Computed values

Calculations on Zr4Os3Cl2 (I4/mmm) with GGA-PBE yield a magnetic moment of 0.00 μB per atom.
Calculations on Os6GaB3 (P-6m2) with r²SCAN yield a shear modulus of 202 GPa and a Young's modulus of 506 GPa.